Calculated properties

## clean TiN(100), bis(ethylcyclopentadienyl)ruthenium adsorbed on a full inhibitor layer of benzaldehyde (bound by benzaldehyde → benzaldehyde*; 2.2 per nm²), less one molecule per cell,, 1.78 nm² cell
r2SCAN+rVV10 results
remark: not checked against measurements
molecular adsorption energy (negative if bound): -1.56 eV

## hydroxylated m-ZrO2(-111) surface (4.5 bridging OH/nm²), reaction Mo(cht)(CO)3 → Mo(cht)(CO)2* + CO (Mo(cht)(CO)3 = tricarbonyl(cycloheptatriene)molybdenum), 1.33 nm² cell
r2SCAN+rVV10 results
remark: not checked against measurements
reaction energy (from the separated reactants to the adsorbed products): -0.32 eV
reaction energy (from the separated reactants to the separated products): -0.05 eV
desorption energy of the gaseous product: 0.28 eV

## amorphous Al2O3 with 7.2 OH/nm², reaction [C6H5N]H* + ZnEt2 → [C6H5N]ZnEt* + C2H6 (ZnEt2 = diethylzinc) at a full inhibitor layer of aniline (bound by aniline + OH* → C6H6N* + H2O; 4.5 per nm²), less one molecule per cell,, 1.11 nm² cell
rev-vdW-DF2//r2SCAN+rVV10 results
remark: not checked against measurements; an unconfirmed saddle; crowded by its periodic images; one patch of a glass that a learned potential made; the slab has a lower form
activation barrier (from the adsorbed state): 1.53 eV

## bare Mo(110), MoCl5 adsorbed on a full inhibitor layer of (dimethylamino)dimethyl(3,3,3-trifluoropropyl)silane (bound by SiMe2(C2H4CF3)(NMe2) → SiC7H15NF3* + ½ H2; 2.0 per nm²), less one molecule per cell,, 1.54 nm² cell
transition-state theory on optB88-vdW//r2SCAN+rVV10 results
remark: not checked against measurements; its electronic state is in doubt; with estimated vibrations
Arrhenius activation energy of molecular desorption (400 °C): 6.19 eV
log10 of the rate constant of molecular desorption in s⁻¹ (250 °C): -41.6
log10 of the rate constant of molecular desorption in s⁻¹ (400 °C): -28.3
log10 of the rate constant of molecular desorption in s⁻¹ (550 °C): -19.9

## wurtzite CoO(0001) with 5.7 bridging OH per nm² (a model of cobalt's native oxide), reaction MoO2Cl2 → MoO2Cl* + Cl* at a full inhibitor layer of aniline (bound by aniline + OH* → C6H6N* + H2O; 3.6 per nm²), 1.40 nm² cell
rev-vdW-DF2//r2SCAN+rVV10 results
remark: not checked against measurements; a higher saddle may lie on the way; from a constrained structure, not a true saddle; this method nearly closes the oxide's gap
transition-state energy (relative to the separated reactants): -1.67 eV
activation barrier (from the adsorbed state): 0.20 eV
shift of the transition-state energy by the inhibitor (inhibited less uninhibited surface, each at its best site): 0.40 eV

## methylated amorphous SiO2 (a model of SiOCH), with 2.8 Si-CH3 and 1.4 OH per nm², triisobutylaluminium adsorbed on a full inhibitor layer of (dimethylamino)trimethylsilane (bound by SiMe3(NMe2) + H* → SiC3H9* + C2H7N; 0.7 per nm²), 1.45 nm² cell
ωB97M-V//r2SCAN+rVV10 results
remark: not checked against measurements; one patch of a glass that a learned potential made; the slab may have a lower form
molecular adsorption energy (negative if bound): -0.97 eV

## bare WC(0001), ending in W, reaction Hf(NMe2)4 → Hf(NMe2)3* + NMe2* (Hf(NMe2)4 = tetrakis(dimethylamido)hafnium) at a full inhibitor layer of aniline (bound by aniline → C6H6N* + ½ H2; 3.4 per nm²), 0.88 nm² cell
optB88-vdW//r2SCAN+rVV10 results
remark: not checked against measurements; crowded by its periodic images; from a constrained structure, not a true saddle; the layer has a lower form
activation barrier (from the adsorbed state): 6.87 eV

## amorphous Si3N4, surface groups: 4.3 NH2/nm² + 4.3 NH/nm², tetrakis(dimethylamido)hafnium adsorbed on a full inhibitor layer of 1,2-ethanedithiol (bound by ethanedithiol + NH2* → C2H5S2* + NH3; 3.4 per nm²), less one molecule per cell,, 1.16 nm² cell
transition-state theory on ωB97M-V//r2SCAN+rVV10 results
remark: not checked against measurements; one patch of a glass that a learned potential made; the reference layer relaxed to a lower form; the slab has a lower form; with estimated vibrations
Arrhenius activation energy of molecular desorption (250 °C): 1.02 eV
log10 of the rate constant of molecular desorption in s⁻¹ (150 °C): 8.2
log10 of the rate constant of molecular desorption in s⁻¹ (250 °C): 10.5
log10 of the rate constant of molecular desorption in s⁻¹ (350 °C): 12.1

## amorphous MoO3 with an OH density of 4.1 nm⁻², as a model of native Mo oxide, reaction [C6H6N]* + Ru(tmm)(CO)3 → [C6H6N]Ru(tmm)(CO)2* + CO (Ru(tmm)(CO)3 = tricarbonyl(trimethylenemethane)ruthenium) at a full inhibitor layer of aniline (bound by aniline + OH* → C6H6N* + H2O; 2.7 per nm²), less one molecule per cell,, 1.46 nm² cell
HSE06-D3(BJ)//r2SCAN+rVV10 results
remark: not checked against measurements; one patch of a glass that a learned potential made
reaction energy (from the separated reactants to the adsorbed products): 0.57 eV
reaction energy (from the separated reactants to the separated products): 0.86 eV

## bare ruthenium(0001), reaction RuO4 → RuO3* + O* at a full inhibitor layer of 1-octanethiol (bound by OctSH → C8H17S* + ½ H2; 5.7 per nm²), 1.57 nm² cell, gas at 10 Pa
transition-state theory on optB88-vdW//r2SCAN+rVV10 results
remark: not checked against measurements; from a constrained structure, not a true saddle; other bonds change too; the adsorbed precursor is ionized, so this holds only at about one per cell; the inhibitors move aside, over an unknown barrier; the rate leaves out the wait in a deeper state, so may be far too fast; the top may be a constrained point on the way into the layer; with estimated vibrations
log10 of the net rate per site in s⁻¹, ignoring competing reactions (150 °C): -2.4
log10 of the net rate per site in s⁻¹, ignoring competing reactions (250 °C): -1.8
log10 of the net rate per site in s⁻¹, ignoring competing reactions (350 °C): -1.4

## non-crystalline Ta2O5 (OH coverage 4.7 nm⁻²) carrying the adduct of O-H* + Mo(C6H6)2 → O-Mo(C6H6)(C6H6·H)*, reaction Mo(C6H6)(C6H6·H)* + H2 → Mo(C6H6·H)(H2)* + C6H6 (with the co-reactant's H-H bond parted), 1.27 nm² cell
rev-vdW-DF2//r2SCAN+rVV10 results
remark: not checked against measurements; one patch of a glass that a learned potential made; the slab has a lower form
reaction energy (from the separated reactants to the separated products): 1.09 eV

## bare tungsten(110), reaction [C4H9S]* + AlCl3 → Cl* + [C4H9S]AlCl2* at a full inhibitor layer of butanethiol (bound by BuSH → C4H9S* + ½ H2; 6.1 per nm²), less one molecule per cell,, 1.48 nm² cell, gas at 10 Pa
transition-state theory on rev-vdW-DF2//r2SCAN+rVV10 results
remark: not checked against measurements; from a constrained structure, not a true saddle; other bonds change too; the reference layer relaxed to a lower form; the top may be a constrained point on the way into the layer; with estimated vibrations
log10 of the reverse rate constant in s⁻¹ (250 °C): -2.3